DFT results

crystal  system  method  remark  switching barrier [meV per formula unit]  energy of the reversed state relative to the start, with the dopants left in place [meV per formula unit]  spontaneous polarization (half the charge switched along c) [μC/cm²]
polar orthorhombic (Pca21) Hf0.5Zr0.5O2 with Cr on 6.25% of the cation sites and compensating vacancies on 1.56% of the O sites  stress-free, one quasi-random Hf15Zr15Cr2O63 cell, uniform polarization reversal with oxygen crossing the cation planes, through Pbcm  DFT (LDA)  not checked against measurements  178.3  28.5  73.5